Calculated properties

PET-OMAD-S (machine-learned potential) predicts that Hg7S2Te5 (R3m) (at 0.5 GPa) has a cell volume per atom of 31.5 A^3/atom.